lone In ad-atom on Fe(100)
functional: transition-state theory on r2SCAN+rVV10 with RPBE's prefactor
remark: this method missed its lab check on barriers; the prefactor is assumed, and may be tenfold off
k<sub>ex</sub> per path, adatom ↔ surface atom (T = 25 °C): 0.00026 s⁻¹
k<sub>ex</sub> per path, adatom ↔ surface atom (T = 100 °C): 0.43 s⁻¹
k<sub>ex</sub> per path, adatom ↔ surface atom (T = 250 °C): 2000 s⁻¹
k<sub>ex</sub> per path, adatom ↔ surface atom (T = 400 °C): 220000 s⁻¹

single Co adatom on the Cu(100) surface alloy with 25 at.% Mn in the outermost layer
functional: transition-state theory on PBEsol
remark: not checked against measurements; a lower route may have been missed; the added element's arrangement is assumed; the prefactor is assumed, and may be tenfold off
k<sub>ex</sub> per path, adatom ↔ surface atom (T = 25 °C): 0.0081 s⁻¹
k<sub>ex</sub> per path, adatom ↔ surface atom (T = 100 °C): 7.4 s⁻¹